compound; space group; method; remark; Pugh's ductility index (B/G); P-wave velocity V_P [km/s]; transverse speed of sound [km/s]; v_m [km/s]; Debye temperature θ_D [K]; minimum lattice contribution to the thermal conductivity [W/(m K)]
AuSnNb2S4; #164; DFT (r2SCAN); metallic, and in good metals electrons carry most of the heat; 2.39; 4.56; 2.36; 2.65; 290; 0.70
Dy3Cu4Si4; #71; DFT (r2SCAN); metallic, and in good metals electrons carry most of the heat; 1.39; 5.42; 3.28; 3.63; 423; 1.0
CsMnPO3F3; #4; r2SCAN+U; -; 1.74; 3.96; 2.26; 2.51; 298; 0.75
YSc3Pd8Sn4; #166; DFT (r2SCAN); metallic, and in good metals electrons carry most of the heat; 3.49; 4.38; 2.00; 2.25; 255; 0.68